orthorhombic ScBiAs$_{2}$O$_{8}$ (Pnc2, orthorhombic) was studied in GW (G0W0@r²SCAN), where its calculated band-gap energy equals 5.37 eV.
Within PBEsol, chalcopyrite copper gallium diselenide (under biaxial strain of -0.5% in the (100) plane) (remark: doubtful: the gap is so narrow that the bands may be crossed or inverted) is found to have a calculated band-gap energy of 0.13 eV. When unstrained CuGaSe2 (chalcopyrite, I-42d) is measured, the band gap is 1.68 eV.
Within PBEsol, orthorhombic Sc$_{2}$ZrO (Cmmm, orthorhombic) is found to have a calculated band-gap energy of 0.00 eV.
TaBiV2O10 (Amm2) (on the lattice of TaNbV2O10) was studied in evGW0@r²SCAN, where its calculated band-gap energy equals 2.70 eV.
W5Ag (Cmmm) (+1% biaxial strain in the (001) plane) was studied in HSE06, where its calculated band-gap energy equals 0.00 eV.
Within r²SCAN+rVV10, trigonal NbMo$_{2}$Se$_{2}$Te$_{4}$ (P3m1, trigonal) is found to have a calculated band-gap energy of 0.00 eV.
Hf3VCN2 (I4mm) was studied in HSEsol, where its calculated band-gap energy equals 0.00 eV.
Within DSH, trigonal SiBiSe$_{3}$ (P$\bar{3}$1m, trigonal) is found to have a calculated band-gap energy of 1.26 eV.